Simulation summary

Calculations on a random atom in amorphous In-Zn-O with In:Zn = 1:2 (defect-free) with HSE06 ΔSCF on r2SCAN geometries (remark: not checked against measurements; a learned potential made the glass) yield an In 3d core-level shift (CLS) averaged over 14 sites and referenced to the mean In binding energy in the defect-free film of 0.02 eV, a ΔBE(In 3d) relative to the In mean in the defect-free film (min of 14 sites) of -0.49 eV, a ΔBE(In 3d) relative to the In mean in the defect-free film (max of 14 sites) of 0.55 eV, a site-to-site variation (1σ) in the In 3d core-level shift across 14 sites of 0.28 eV, an average In 3d chemical shift for indium bonded to 5 O (9 sites, relative to the mean indium binding energy in the defect-free film) of 0.13 eV and an average In 3d chemical shift for indium bonded to 6 O (5 sites, relative to the mean indium binding energy in the defect-free film) of -0.18 eV.
Calculations on an In atom (neighbours O at 2.10, 2.10, 2.31, 2.32 and 2.48 Å; H at 1.85 Å; nearest metal In at 3.25 Å; 1.85 Å from the defect) at an O vacancy holding one H (charge +1; as H on metal; the missing O was bonded to 4 In; nearest metals In at 2.3 Å, In at 2.4 Å, In at 2.5 Å, In at 2.5 Å and In at 3.0 Å) in In2O3 in the amorphous phase with r2SCAN ΔSCF (remark: not checked against measurements; a learned potential made the glass; without the cell's charged background, about 0.2 eV higher per unit of positive charge) yield an In 3d chemical shift in binding energy, referenced to the average of all In sites in the defect-free film of 0.08 eV.
Calculations on an In atom (with a share of the trapped electrons; neighbours O at 2.17, 2.27, 2.27 and 2.40 Å; H at 1.91 Å; nearest metal Ga at 2.82 Å; 1.77 Å from the defect) at an O vacancy holding one H (charge -1; as H on metal; the missing O was bonded to 1 In, 1 Ga and 1 Zn; nearest metals In at 1.8 Å, Zn at 2.1 Å, Ga at 2.3 Å, In at 3.2 Å and In at 3.3 Å) in In-Ga-Zn oxide (amorphous, 2:3:1 metal atomic ratio) with LAK ΔSCF on r2SCAN geometries (remark: not checked against measurements; a learned potential made the glass; it may ionize in a larger cell; metals trap two of the electrons, and in HSE06 such forms are almost never as stable as charge +1; includes a lasting rearrangement of the glass; without the cell's charged background, about 0.2 eV higher per unit of positive charge) yield an In 3d chemical shift in binding energy, referenced to the average of all In sites in the defect-free film of -0.03 eV.
Calculations on an In atom (with a share of the trapped electrons; neighbours O at 2.09, 2.10 and 2.18 Å; nearest metal In at 2.81 Å; 2.47 Å from the defect) at an O vacancy holding one H (charge -1; as H on metal; the missing O was bonded to 3 In and 1 Zn; nearest metals Zn at 2.1 Å, In at 2.3 Å, In at 2.5 Å, In at 2.5 Å and In at 2.8 Å) in amorphous InGaZnO4 with a low mass density of 5.53 g cm⁻³ with LAK ΔSCF on r2SCAN geometries (remark: not checked against measurements; a learned potential made the glass; it may ionize in a larger cell; metals trap two of the electrons, and in HSE06 such forms are almost never as stable as charge +1; without the cell's charged background, about 0.2 eV higher per unit of positive charge) yield an In 3d chemical shift in binding energy, referenced to the average of all In sites in the defect-free film of -0.57 eV.
Calculations on an In atom (with a share of the trapped electrons; neighbours O at 2.05, 2.23, 2.28, 2.41 and 2.53 Å; nearest metal In at 2.75 Å; 2.81 Å from the defect) at an O vacancy holding one H (charge -1; as H on metal; the missing O was bonded to 4 In; nearest metals In at 2.0 Å, In at 2.4 Å, Zn at 2.6 Å, In at 2.8 Å and In at 2.8 Å) in In-Ga-Zn oxide (amorphous, 10:1:1 metal atomic ratio) with HSE06 ΔSCF on r2SCAN geometries (remark: not checked against measurements; a learned potential made the glass; it may ionize in a larger cell; metals trap two of the electrons, and in HSE06 such forms are almost never as stable as charge +1; includes a lasting rearrangement of the glass; without the cell's charged background, about 0.2 eV higher per unit of positive charge) yield an In 3d chemical shift in binding energy, referenced to the average of all In sites in the defect-free film of -0.25 eV.
With PBEsol ΔSCF on r2SCAN geometries, we obtain for the Li_Zn–In_Zn center in zinc-blende ZnSe (charge 0, atom: In with 4 Se at 2.55 to 2.60 Å, part of the defect) (remark: such values missed their lab check, which had only other elements) an In 3d BE shift referenced to the indium-on-zinc defect with charge +1 of -0.35 eV.
With LAK ΔSCF on r2SCAN geometries, we obtain for an In atom (with a share of the trapped electrons; neighbours O at 2.15, 2.16, 2.21, 2.21 and 2.32 Å; nearest metal In at 2.96 Å; 2.12 Å from the defect) at an O vacancy (charge 0; the missing O was bonded to 4 In; nearest metals In at 1.8 Å, In at 2.1 Å, In at 2.2 Å, In at 2.8 Å and In at 3.5 Å) in amorphous In-Ga-Zn oxide (In:Ga:Zn = 4:1:1) (remark: not checked against measurements; a learned potential made the glass; includes a lasting rearrangement of the glass) an In 3d chemical shift in binding energy, referenced to the average of all In sites in the defect-free film of -0.27 eV.
Calculations on an In atom (neighbours O at 2.09, 2.15, 2.21, 2.24, 2.26 and 2.45 Å; nearest metal In at 3.15 Å; 2.52 Å from the defect) at an O vacancy (charge +2; the missing O was bonded to 3 In; nearest metals In at 2.3 Å, In at 2.5 Å, In at 3.2 Å, In at 3.6 Å and In at 3.7 Å) in amorphous In-Zn oxide (In:Zn = 5:1) with r2SCAN ΔSCF (remark: not checked against measurements; a learned potential made the glass; includes a lasting rearrangement of the glass; without the cell's charged background, about 0.2 eV higher per unit of positive charge) yield an In 3d chemical shift in binding energy, referenced to the average of all In sites in the defect-free film of 0.29 eV.
Calculations on an In atom (bonded to 5 O at 2.11 to 2.20 Å; 5.0 Å from the defect's centre; 2.9 Å into the amorphous InGaZn4O7 from the interface) at an O vacancy with added 2 H (charge +4; 2.0 Å into the amorphous InGaZn4O7 from the interface) in a stack of amorphous HfO2/amorphous InGaZn4O7 heterostructure with r2SCAN ΔSCF on HSE06 geometries (remark: atoms' shifts narrowly missed their lab check; one small model of the interface; includes a wider rearrangement of the stack; the passivant doesn't stay bonded at the defect) yield an In 3d CLS vs. the same atom with the defect absent of 0.80 eV.
Calculations on an In atom (bonded to 5 O at 2.03 to 2.25 Å; 3.2 Å from the defect's centre; 5.1 Å into the amorphous In3GaZn2O8 from the interface) at an O vacancy with added 2 H (charge +4; 2.3 Å into the amorphous In3GaZn2O8 from the interface) in a stack of amorphous Al2O3 on amorphous In3GaZn2O8 with PBEsol ΔSCF on HSE06 geometries (remark: atoms' shifts narrowly missed their lab check; one small model of the interface; includes a wider rearrangement of the stack; an unsure alignment; the passivant doesn't stay bonded at the defect; the defect has rebonded away from its first site) yield an In 3d binding energy shift relative to the average inside the defect-free amorphous In3GaZn2O8 of 0.95 eV, a ΔE_init(In 3d) relative to the mean binding energy inside defect-free a-In3GaZn2O8 of 0.94 eV and an In 3d final-state shift, referenced to the mean peak position in the interior of the pristine amorphous In3GaZn2O8 of 0.01 eV.
Calculations on an In atom (neighbours O at 2.08, 2.17, 2.22, 2.34 and 2.36 Å; H at 1.83 Å; nearest metal Zn at 2.91 Å; 1.83 Å from the defect) at interstitial H (charge -1; as H on metal; nearest metals In at 1.8 Å, In at 1.9 Å, Zn at 2.9 Å, Zn at 3.0 Å and Zn at 3.2 Å) in amorphous In-Zn oxide (In:Zn = 1:1) with HSE06 ΔSCF on r2SCAN geometries (remark: not checked against measurements; a learned potential made the glass; usually not the lowest form at this charge; without the cell's charged background, about 0.2 eV higher per unit of positive charge) yield an In 3d chemical shift in binding energy, referenced to the average of all In sites in the defect-free film of -0.23 eV.
Calculations on an In atom (with a share of the trapped electrons; neighbours O at 2.11, 2.13, 2.14, 2.16 and 2.46 Å; nearest metal In at 2.96 Å; 2.21 Å from the defect) at an O vacancy with one H 2.0 Å away (charge -1; as H on metal; the missing O was bonded to 3 In and 1 Ga; the metals nearest to the vacant site are Ga at 1.8 Å, In at 1.8 Å, In at 2.2 Å, In at 2.4 Å and Ga at 3.8 Å) in In-Ga-Zn oxide (amorphous, 3:2:1 metal atomic ratio) with LAK ΔSCF on r2SCAN geometries (remark: not checked against measurements; a learned potential made the glass; it may ionize in a larger cell; metals trap two of the electrons, and in HSE06 such forms are almost never as stable as charge +1; without the cell's charged background, about 0.2 eV higher per unit of positive charge) yield an In 3d chemical shift in binding energy, referenced to the average of all In sites in the defect-free film of -0.43 eV.